Simulation summary

According to PBEsol, nitrogen substituting for sulfur in AgZr2S4 (No. 227) (1 in every 32 substituted) has an electronic DOS in a window of about ±0.4 eV centered on the Fermi energy of 0.360 states/eV per atom.
At the r²SCAN level, LuAgTe2 (P-421m) shows a volume per atom of 29 A^3/atom.
At the optPBE-vdW level, the (110) face of InAgAu2Y3Mg2 (No. 38) (film 3.8 angstroms in thickness) shows an electronic DOS in a window of about ±0.2 eV centered on the Fermi energy of 1.129 states/eV per atom.
According to PBEsol, indium substituting for platinum (site 2 of 2) in Pt4SnS10 (No. 2) (1 in every 8 substituted) (remark: doubtful: it includes the strain energy of another functional's geometry) has a substitution energy of 0.6 eV.
According to optB88-vdW, the (010) face of CrCuBaTe3 (No. 11) (film 10.5 angstroms in thickness) (remark: doubtful: it includes the strain energy of another functional's geometry) has an E_surf of 0.7 J/m2.
At the PET-MAD-S 1.6 (machine-learned potential) level, iodine substituting for sulfur (site 1 of 2) in ordered PtS0.5SeTe0.5 (No. 8) (1 in every 6 substituted) (remark: doubtful: it includes the strain energy of another functional's geometry) shows a substitution energy of 0.5 eV.
According to PBEsol, RbTlO (C2/m) has a calculated largest eigenvalue gap in the neighborhood of the Fermi level of 1.173 eV and a calculated energy separation between the highest filled and lowest empty states of 1.173 eV.
At the r²SCAN level, a neutral lanthanum vacancy in BiPd2La2 (No. 127) (calculated in a cell of 30 atoms) shows a mean outward relaxation of the nearest neighbours around the defect of 0.043 angstrom and a maximum host-atom displacement Δr_max of 0.085 angstrom.
At the LDA level, the (100) face of Nb2HfSi2 (No. 127) (film 6.8 angstroms in thickness) shows a work function of 4.3 eV.
According to DD-r2SCANH, nitrogen substituting for oxygen (site 2 of 2) in LuGe2TaO8 (No. 82) (1 in every 16 substituted) has a calculated largest eigenvalue gap in the neighborhood of the Fermi level of 3.881 eV, a calculated energy separation between the highest filled and lowest empty states of 3.881 eV, a net spin magnetization integrated over the cell of 1 μB and a largest single-site spin moment (m_max) of 0.677 μB.
At the r2SCAN+SOC level, Mo3Nb2Ta (No. 35) (remark: doubtful: it includes the strain energy of another functional's geometry) shows an E_f of -0.1 eV/atom.
According to SG4, boron substituting for carbon in Nb3HfCN2 (No. 5) (1 in every 5 substituted) (remark: doubtful: it includes the strain energy of another functional's geometry) has a substitution energy of 0.6 eV.
At the HSE06 level, the (11-20) face of InHgCsCl6 (No. 149) (film 10.1 angstroms in thickness) shows an ionization potential (IP) of 8.3 eV.
According to HSE06, a neutral tungsten vacancy in WV3 (No. 123) (calculated in a cell of 32 atoms) has an electronic DOS in a window of about ±0.4 eV centered on the Fermi energy of 0.993 states/eV per atom.
At the PBEsol level, a film, in (11-20) orientation, of KCs2I3 (~10 Å slab cut parallel to {110} of the cubic parent structure, with Tl occupying the outermost Cs sites) shows an E_vac − E_CBM of 2.5 eV.
According to PBEsol, SnInAu (No. 131) has an E_f of -0.2 eV/atom.
According to HSE06, the (110) face of MoV2Ti (No. 225) (film 4.3 angstroms in thickness) has an electronic DOS in a window of about ±0.2 eV centered on the Fermi energy of 1.006 states/eV per atom.
At the LDA level, AlVSrS4 (No. 125) shows a total magnetic moment per atom of 0.3 μ_B/atom.
At the r²SCAN level, phosphorus substituting for tellurium in GaHg2CsTe4 (No. 23) (1 in every 16 substituted) shows a net spin magnetization integrated over the cell of 1 μB and a largest single-site spin moment (m_max) of 0.468 μB.
At the HSE06 level, the (10-10) face of ZrAl2PbO6 (No. 164) (film 6.0 angstroms in thickness) shows a calculated E_g of 3.3 eV.
At the HSE06 level, Ti substituting for V (site 3 of 3) in Ta4V3Rh (P4/mmm) (1 in 12) shows a substitution energy of 0.5 eV.
At the HSE06+D3(BJ) level, a neutral Cu interstitial in MgSnO2 (Aem2) (32-atom cell) shows a calculated largest eigenvalue gap in the neighborhood of the Fermi level of 1.099 eV and a calculated energy separation between the highest filled and lowest empty states of 0.000 eV.
At the PBEsol level, the (100) face of AgScAs2 (No. 129) (film 9.6 angstroms in thickness) shows a work function of 4.5 eV.
At the r2SCAN+rVV10 level, a neutral oxygen self-interstitial in Cr3KO8 (No. 2) (calculated in a cell of 36 atoms) shows a net spin magnetization integrated over the cell of 9 μB and a largest single-site spin moment (m_max) of 2.360 μB.
At the MS-B86bl level, the (11-20) face of RuCrMo2N4 (No. 156) (film 7.0 angstroms in thickness) shows a work function of 4.2 eV.
According to r²SCAN, Ta3WMo (C2/m) has a calculated E_g of 0.0 eV.
At the PBEsol level, neutral interstitial nitrogen in AlCu3Ca2Ge4 (No. 115) (calculated in a cell of 30 atoms) shows an electronic DOS in a window of about ±0.4 eV centered on the Fermi energy of 0.278 states/eV per atom.
At the r²SCAN level, SnGeC3Si7 (No. 8) (remark: doubtful: it includes the strain energy of another functional's geometry) shows a mixing energy relative to SnGe4Si7 and SnC4Si7 in the Cm structure of 9.614 meV/atom.
At the HSE06 level, a neutral nitrogen-on-zinc antisite in ZnTi3N (No. 194) (calculated in a cell of 30 atoms) shows an electronic DOS in a window of about ±0.4 eV centered on the Fermi energy of 0.329 states/eV per atom.
According to HISS, the (110) face of V2Ga2O7 (No. 12) (film 9.7 angstroms in thickness) has an E_vac − E_CBM of 4.4 eV.
At the PBEsol level, Nb2HfC3 (No. 164) shows an electronic DOS in a window of about ±0.4 eV centered on the Fermi energy of 0.308 states/eV per atom.
At the SevenNet-l3i5 (machine-learned potential) level, a neutral arsenic self-interstitial in ordered In0.125Al0.875P0.5As0.5 (No. 6) (32 atoms per supercell, pure elements as reference) shows a defect formation energy of 2.5 eV.